Task: estimate the RPBE ΔSCF on r²SCAN+rVV10 geometries result for a surface Ir atom (bonded to 9 Ir, and to Cl and Ti of the adsorbate; 0.1 Å above the adsorbate-free surface's top heavy atom) beside intact adsorbed TiCl4 on clean Ir(111) surface (areal coverage of 0.98 per square nanometer) (remark: its lab check passed, but had no case like this).
Answer: Ir 4f7/2 core-level binding energy relative to E_F (calibrated against one experimental peak) 60.56 eV and Ir 4f7/2 CLS relative to the substrate component -0.25 eV